crystal & symmetry & system & method & remark & result \\
\hline
In$_{2}$Mg$_{2}$O$_{3}$Te$_{2}$ & P$\bar{3}$m1, trigonal & - & DFT-r2SCAN & doubtful & density of states N(E) averaged over approximately E$_{F}$ ± 0.2 eV 0.252 states/eV per atom \\
W$_{7}$Ta & Immm, orthorhombic & - & AM05 & - & density of states N(E) averaged over approximately E$_{F}$ ± 0.2 eV 0.364 states/eV per atom \\
Cr3Ge & Pm-3n & -4.5% biaxial strain in the (111) plane & LAK & doubtful: the average over energy may be far from the value at the Fermi level itself, and can even change the other way & density of states N(E) averaged over approximately E$_{F}$ ± 0.2 eV 0.705 states/eV per atom \\
CuGdO$_{3}$ & R$\bar{3}$c, rhombohedral & - & PBEsol+U & - & density of states N(E) averaged over approximately E$_{F}$ ± 0.2 eV 0.251 states/eV per atom; spin polarization ratio near the Fermi energy -0.84 %; largest single-site spin moment (m$_{max}$) 6.855 μB \\